Calculated properties

Compound & System & Functional & Remark & Result \\
\hline
amorphous 5:1:6 indium-gallium-zinc oxide & O atom (bonded to 2 In, 1 Ga and 1 Zn; 2.64 Å from the defect) at an O vacancy (charge 0; the missing O was bonded to 1 In, 1 Ga and 2 Zn; nearest metals Ga at 1.4 Å, Zn at 1.6 Å, Zn at 1.7 Å, In at 2.7 Å and Zn at 3.3 Å) & HSE06 on r²SCAN geometries & such values missed their lab check; a learned potential made the glass & ¹⁷O quadrupolar coupling constant C_Q 3.61 MHz \\
amorphous In2O3 (a-In2O3) & O atom (bonded to 4 In; 3.14 Å from the defect) at interstitial H (charge +1; as a hydroxyl; nearest metals In at 2.6 Å, In at 2.7 Å, In at 2.8 Å, In at 2.9 Å and In at 2.9 Å) & HSE06 on r²SCAN geometries & such values missed their lab check; a learned potential made the glass & ¹⁷O quadrupolar coupling constant C_Q 1.29 MHz \\
amorphous In-Ga oxide (In:Ga = 1:5) & O atom (bonded to 3 Ga; to 1 In and 3 Ga without the defect; 3.65 Å from the defect) at an O vacancy (charge +2; the missing O was bonded to 3 Ga; nearest metals Ga at 1.4 Å, Ga at 2.2 Å, Ga at 2.4 Å, Ga at 3.4 Å and Ga at 3.5 Å) & r2SCAN & such values missed their lab check; a learned potential made the glass; the structure isn't a minimum in HSE06; includes a lasting rearrangement of the glass & ¹⁷O quadrupolar coupling constant C_Q 5.06 MHz; EFG asymmetry parameter η 0.43 \\
amorphous 2:1:1 indium-gallium-zinc oxide & O atom (bonded to 1 In, 1 Ga and 1 Zn; 2.79 Å from the defect) at an O vacancy with one H 2.1 Å away (charge -1; as H on metal; the missing O was bonded to 2 In and 1 Ga; the metals nearest to the vacant site are Ga at 1.5 Å, In at 1.7 Å, In at 2.3 Å, Ga at 3.8 Å and In at 3.9 Å) & LAK on r²SCAN geometries & such values missed their lab check; a learned potential made the glass; metals trap two of the electrons, and in HSE06 such forms are almost never as stable as charge +1 & ¹⁷O quadrupolar coupling constant C_Q 4.45 MHz \\
amorphous In-Zn-O with In:Zn = 1:5 & O atom (bonded to 4 Zn; 3.65 Å from the defect) at interstitial H (charge -1; as H on metal; nearest metals Zn at 1.7 Å, Zn at 1.7 Å, Zn at 1.7 Å, Zn at 3.3 Å and Zn at 3.4 Å) & HSE06 on r²SCAN geometries & such values missed their lab check; a learned potential made the glass; usually not the lowest form at this charge & ¹⁷O quadrupolar coupling constant C_Q 3.45 MHz \\
amorphous 1:4:1 indium-gallium-zinc oxide & O atom (bonded to 1 In, 2 Ga and 1 Zn at 1.91 to 2.16 Å), defect-free, quenched sample 6 & LAK on r²SCAN geometries & such values missed their lab check; a learned potential made the glass & ¹⁷O quadrupolar coupling constant C_Q -1.44 MHz \\
amorphous 1:2:1 indium-gallium-zinc oxide & O atom (bonded to 1 In, 2 Ga and 1 Zn; 3.75 Å from the defect) at an O vacancy holding two H (charge +2; as one H on metal and a hydroxyl; the missing O was bonded to 2 Ga and 1 Zn; nearest metals Ga at 1.6 Å, Zn at 2.7 Å, Ga at 2.8 Å, Ga at 2.8 Å and Ga at 3.1 Å) & HSE06 on r²SCAN geometries & such values missed their lab check; a learned potential made the glass & ¹⁷O quadrupolar coupling constant C_Q -1.18 MHz \\
amorphous Ga2O3 (a-Ga2O3) & O atom (bonded to 3 Ga; 3.29 Å from the defect) at interstitial H (charge -1; as a hydroxyl; nearest metals Ga at 2.5 Å, Ga at 2.5 Å, Ga at 2.8 Å, Ga at 2.9 Å and Ga at 3.1 Å) & r2SCAN & such values missed their lab check; a learned potential made the glass; metals trap two of the electrons & ¹⁷O quadrupolar coupling constant C_Q 5.84 MHz; EFG asymmetry parameter η 0.12 \\
amorphous Ga-Zn-O with Ga:Zn = 1:2 & O atom (bonded to 1 Ga and 2 Zn; 3.00 Å from the defect) at an O vacancy (charge 0; the missing O was bonded to 1 Ga and 2 Zn; nearest metals Zn at 1.3 Å, Ga at 1.6 Å, Zn at 1.7 Å, Zn at 3.4 Å and Ga at 3.5 Å) & LAK on r²SCAN geometries & such values missed their lab check; a learned potential made the glass & ¹⁷O quadrupolar coupling constant C_Q 5.13 MHz \\
amorphous In-Zn-O with In:Zn = 2:1 & O atom (bonded to 2 In and 2 Zn at 1.95 to 2.15 Å), defect-free, quenched sample 7 & r²SCAN with semicore states & such values missed their lab check; a learned potential made the glass & ¹⁷O quadrupolar coupling constant C_Q 1.72 MHz \\
amorphous 2:3:1 indium-gallium-zinc oxide & O atom (bonded to 2 Ga and 1 Zn; 3.96 Å from the defect) at an O vacancy holding one H (charge +1; as H on metal; the missing O was bonded to 1 In and 2 Ga; nearest metals Ga at 1.6 Å, In at 2.5 Å, Ga at 2.8 Å, Ga at 2.8 Å and In at 3.2 Å) & HSE06 on r²SCAN geometries & such values missed their lab check; a learned potential made the glass; includes a lasting rearrangement of the glass & ¹⁷O quadrupolar coupling constant C_Q 6.24 MHz \\
amorphous In-Ga-Zn oxide (In:Ga:Zn = 2:1:3) & O atom (bonded to 1 In and 3 Zn; 2.81 Å from the defect) at an O vacancy holding two H (charge +2; as one H on metal and a hydroxyl; the missing O was bonded to 3 In and 1 Zn; nearest metals In at 2.0 Å, Zn at 2.3 Å, In at 2.4 Å, In at 2.8 Å and Zn at 2.8 Å) & HSE06 on r²SCAN geometries & such values missed their lab check; a learned potential made the glass; the sign means little, as η is near 1 & ¹⁷O quadrupolar coupling constant C_Q 3.19 MHz \\
amorphous In-Ga-Zn oxide (In:Ga:Zn = 3:1:1) & O atom (bonded to 2 In and 1 Ga; 3.30 Å from the defect) at an O vacancy (charge +2; the missing O was bonded to 3 In and 1 Zn; nearest metals In at 2.2 Å, In at 2.4 Å, Zn at 2.7 Å, In at 2.7 Å and Zn at 2.9 Å) & LAK on r²SCAN geometries & such values missed their lab check; a learned potential made the glass & ¹⁷O quadrupolar coupling constant C_Q 5.15 MHz \\
amorphous In-Ga-Zn oxide (In:Ga:Zn = 10:1:1) & O atom (bonded to 5 In at 2.17 to 2.56 Å), defect-free, quenched sample 5 & LAK on r²SCAN geometries & such values missed their lab check; a learned potential made the glass & ¹⁷O quadrupolar coupling constant C_Q 2.49 MHz \\
amorphous 1:3:2 indium-gallium-zinc oxide & O atom (bonded to 2 Ga and 2 Zn; 2.99 Å from the defect) at an O vacancy with one H 2.1 Å away (charge -1; as H on metal; the missing O was bonded to 1 In, 1 Ga and 1 Zn; the metals nearest to the vacant site are Zn at 1.5 Å, Ga at 1.6 Å, In at 2.4 Å, Ga at 3.1 Å and Zn at 3.3 Å) & LAK on r²SCAN geometries & such values missed their lab check; a learned potential made the glass; the structure isn't a minimum in HSE06; metals trap two of the electrons, and in HSE06 such forms are almost never as stable as charge +1 & ¹⁷O quadrupolar coupling constant C_Q -1.73 MHz \\
amorphous In-Ga-Zn oxide (In:Ga:Zn = 4:1:1) & O atom (bonded to 3 In; 3.49 Å from the defect) at interstitial H (charge +1; as a hydroxyl; nearest metals In at 2.6 Å, In at 2.7 Å, In at 2.7 Å, In at 3.0 Å and In at 3.1 Å) & HSE06 on r²SCAN geometries & such values missed their lab check; a learned potential made the glass & ¹⁷O quadrupolar coupling constant C_Q 3.70 MHz \\
amorphous In-Ga-O with In:Ga = 1:1 & O atom (bonded to 2 In and 1 Ga at 1.84 to 2.14 Å), defect-free, quenched sample 7 & LAK on r²SCAN geometries & such values missed their lab check; a learned potential made the glass & ¹⁷O quadrupolar coupling constant C_Q 4.83 MHz \\
amorphous In-Zn-O with In:Zn = 1:2 & O atom (bonded to 1 In and 3 Zn; 3.07 Å from the defect) at an O vacancy holding two H (charge +2; as one H on metal and a hydroxyl; the missing O was bonded to 2 In and 2 Zn; nearest metals In at 2.1 Å, Zn at 2.1 Å, Zn at 2.4 Å, In at 2.8 Å and Zn at 3.0 Å) & HSE06 on r²SCAN geometries & such values missed their lab check; a learned potential made the glass & ¹⁷O quadrupolar coupling constant C_Q -2.84 MHz \\
amorphous InGaZnO4 (cooled at 3 K/ps) & O atom (bonded to 2 In and 1 Ga; to 2 In, 1 Ga and 1 Zn without the defect; 1.50 Å from the defect) at interstitial H (charge +1; as a hydroxyl; nearest metals Zn at 2.3 Å, Zn at 2.4 Å, Zn at 2.5 Å, Ga at 2.6 Å and In at 2.9 Å) & LAK on r²SCAN geometries & such values missed their lab check; a learned potential made the glass; includes a lasting rearrangement of the glass & ¹⁷O quadrupolar coupling constant C_Q -3.28 MHz \\
amorphous In-Ga oxide (In:Ga = 1:2) & O atom (bonded to 2 In and 1 Ga; to 2 In and 2 Ga without the defect; 2.24 Å from the defect) at an O vacancy (charge +2; the missing O was bonded to 2 In and 2 Ga; nearest metals Ga at 2.3 Å, In at 2.4 Å, Ga at 2.4 Å, In at 2.4 Å and Ga at 3.3 Å) & r2SCAN & such values missed their lab check; a learned potential made the glass & ¹⁷O quadrupolar coupling constant C_Q 4.54 MHz; EFG asymmetry parameter η 0.47 \\
amorphous Ga-Zn-O with Ga:Zn = 2:1 & O atom (bonded to 2 Ga and 1 Zn at 1.85 to 1.91 Å), defect-free, quenched sample 6 & LAK on r²SCAN geometries & such values missed their lab check; a learned potential made the glass & ¹⁷O quadrupolar coupling constant C_Q 5.14 MHz \\
amorphous 3:2:1 indium-gallium-zinc oxide & O atom (bonded to 2 In and 1 Ga; 3.16 Å from the defect) at an O vacancy (charge +2; the missing O was bonded to 1 In and 2 Ga; nearest metals Ga at 1.7 Å, In at 2.4 Å, Ga at 2.9 Å, Ga at 3.0 Å and In at 3.4 Å) & r2SCAN & such values missed their lab check; a learned potential made the glass; includes a lasting rearrangement of the glass & ¹⁷O quadrupolar coupling constant C_Q 4.60 MHz; EFG asymmetry parameter η 0.32 \\
amorphous Ga-Zn-O with Ga:Zn = 5:1 & O atom (bonded to 3 Ga; 2.95 Å from the defect) at an O vacancy holding one H (charge +1; as H on metal; the missing O was bonded to 2 Ga and 1 Zn; nearest metals Ga at 1.7 Å, Zn at 2.0 Å, Ga at 2.5 Å, Ga at 2.8 Å and Ga at 3.2 Å) & HSE06 on r²SCAN geometries & such values missed their lab check; a learned potential made the glass & ¹⁷O quadrupolar coupling constant C_Q 5.55 MHz \\
amorphous 2:1:2 indium-gallium-zinc oxide & O atom (bonded to 2 In and 1 Zn; 2.97 Å from the defect) at interstitial H (charge +1; as a hydroxyl; nearest metals Zn at 2.5 Å, In at 2.6 Å, In at 2.7 Å, Zn at 2.9 Å and In at 3.1 Å) & r2SCAN & such values missed their lab check; a learned potential made the glass & ¹⁷O quadrupolar coupling constant C_Q -5.95 MHz; EFG asymmetry parameter η 0.50 \\
amorphous In-Ga-O with In:Ga = 3:1 & O atom (neighbours In at 2.12 Å (which has 5 O), In at 2.12 Å (6 O), In at 2.18 Å (5 O); 2.54 Å from the defect) at an O vacancy holding one H (charge +1; as H on metal; the missing O was bonded to 3 In and 1 Ga; nearest metals Ga at 2.0 Å, In at 2.1 Å, In at 2.2 Å, In at 2.4 Å and In at 3.6 Å) & r2SCAN & such values missed their lab check; a learned potential made the glass & ¹⁷O quadrupolar coupling constant C_Q 5.09 MHz; EFG asymmetry parameter η 0.78 \\
amorphous 1:3:6 indium-gallium-zinc oxide & O atom (bonded to 2 Ga and 1 Zn; 1.97 Å from the defect) at an O vacancy (charge +2; the missing O was bonded to 1 Ga and 2 Zn; nearest metals Zn at 2.3 Å, Zn at 2.4 Å, Zn at 2.9 Å, Ga at 3.0 Å and Ga at 3.1 Å) & r2SCAN & such values missed their lab check; a learned potential made the glass; includes a lasting rearrangement of the glass & ¹⁷O quadrupolar coupling constant C_Q 3.94 MHz; EFG asymmetry parameter η 0.84 \\
amorphous In-Ga oxide (In:Ga = 2:1) & O atom (bonded to 4 In; 3.60 Å from the defect) at an O vacancy (charge 0; the missing O was bonded to 2 In and 1 Ga; nearest metals Ga at 1.5 Å, In at 1.9 Å, In at 2.4 Å, In at 3.2 Å and Ga at 3.3 Å) & HSE06 on r²SCAN geometries & such values missed their lab check; a learned potential made the glass & ¹⁷O quadrupolar coupling constant C_Q 2.92 MHz \\
amorphous Ga-Zn-O with Ga:Zn = 1:1 & O atom (of a hydroxyl; neighbours Zn at 2.04 Å (which has 4 O), Zn at 2.08 Å (4 O), Zn at 2.15 Å (4 O); H at 0.983 Å; 0.98 Å from the defect) at interstitial H (charge +1; as a hydroxyl; nearest metals Zn at 2.4 Å, Zn at 2.5 Å, Zn at 2.5 Å, Ga at 3.0 Å and Zn at 3.0 Å) & HSE06 on r²SCAN geometries & such values missed their lab check; a learned potential made the glass & ¹⁷O quadrupolar coupling constant C_Q -4.83 MHz; EFG asymmetry parameter η 0.53 \\